DFT results

| compound | symmetry | system | theory | remark | result | expt. |
|---|---|---|---|---|---|---|
| magnesium monosulfide | - | film with its surfaces parallel to the (001) planes, about 10 Å thick, with Zn for the outermost Mg | PBEsol | - | ionization energy 5.7 eV | - |
| Br4Cd3F2 | No. 139 | (100) facet, 12.2 Å film | PBE+D4 | - | electron affinity 5.3 eV | - |
| PtNiSi2 | Pmc21 | - | PBE | - | lattice constant a 3.484 Å; lattice constant b 5.855 Å; lattice constant c 5.399 Å | - |
| ordered Mg0.5Zn0.5O | No. 156 | (11-20) facet, 9.8 Å film | PBE+D3(BJ) | doubtful: it includes the strain energy of another functional's geometry | surface energy 1.5 J/m2 | - |
| ordered WGe0.5Si1.5 | No. 38 | (010) facet, 6.9 Å film | PBEsol | - | mean distance to the nearest neighbour 2.535 Å; distance between the film's outermost nuclei 5.077 Å; shortest distance between two atoms 2.466 Å | - |
| RuFe2Ni intermetallic | No. 123 | (110) facet, 4.2 Å film | LDA (VWN) | - | net magnetic moment 1.7 μB/atom | - |
| monoclinic hafnium(IV) oxide | - | (001) facet, 5.3 Å film | HSE06@PBE | - | calculated band gap 6.0 eV | bulk HfO2 (monoclinic, P21/c): band gap 6.0 eV (approximate) |
| ordered MoSSe0.5Te0.5 | No. 156 | point defect P_{Se}, 1 in 4 | PBE+D3(BJ) | - | lattice constant a 3.266 Å; lattice constant c 12.33 Å; mean distance from the doped site to its 3 nearest neighbours 2.432 Å; change in volume per atom -1.507 % | - |